Calculations on the mean spectrum of 8 random O atoms in amorphous indium zinc oxide with an atomic In:Zn ratio of 2:1 (non-defective cell, melt-quench realization 4, spectrum broadened by 1 eV, photon energies calibrated using the experimental ZnO peak) with r²SCAN with half a core hole (remark: such values missed their lab check; a learned potential made the glass) yield an oxygen K-edge XAS onset (0.25 Mb cross-section threshold) of 531.39 eV, a center of gravity of the O K-edge absorption from 528 to 548 eV of 538.41 eV, a position of the 1st of 2 absorption peaks at the O K edge of 533.5 eV and an energy position of oxygen K-edge XANES peak 2 of 2 of 537.8 eV.
With r²SCAN with a full core hole, we obtain for an O atom (of a hydroxyl; neighbours Zn at 1.97 Å (which has 4 O), In at 2.12 Å (4 O), In at 2.49 Å (6 O); H at 0.975 Å; 0.97 Å from the defect) at interstitial H (charge +1; as a hydroxyl; nearest metals Zn at 2.4 Å, In at 2.6 Å, In at 2.9 Å, In at 3.1 Å and Ga at 3.2 Å) in low-density a-InGaZnO₄ model with ρ = 5.24 g·cm⁻³ (broadening = 1 eV, energy calibrated to expt. ZnO peak) (remark: such values missed their lab check; a learned potential made the glass) an oxygen K-edge XAS onset (0.25 Mb cross-section threshold) of 533.50 eV, a center of gravity of the O K-edge absorption from 528 to 548 eV of 539.25 eV, a position of the 1st of 2 absorption peaks at the O K edge of 536.0 eV and an energy position of oxygen K-edge XANES peak 2 of 2 of 541.1 eV.